Calculated properties

HSE06 gives Mn on Ga's site next to Sn on Ga's site in wurtzite GaN (space group P63mc) (charge +1, spin 2, about C1 symmetry, nucleus: Mn with 4 N at 1.94 to 2.06 Å, part of the defect and with the most spin) (remark: not checked against measurements) a ⁵⁵Mn quadrupole coupling constant CQ of 67.3 MHz and an asymmetry parameter η of 0.52.